Calculated properties

## α-cristobalite SiO2(101) with 4.9 single silanols per nm², band of the antisymmetric C-H stretch of CH2 bonded to C and N (2 modes per cell) at the reacting site after the step O-SiMe3* + SiH2(NEt2)2 → O-SiH2(NEt2)* + SiMe3(NEt2) (earlier: SiMe3(NMe2) binds at O-H and loses NMe2 as HNMe2), 1.6 nm² cell
r2SCAN+rVV10 results
remark: not checked against measurements; the product may have lower forms
out-of-plane IR intensity per cell: 0.8 km/mol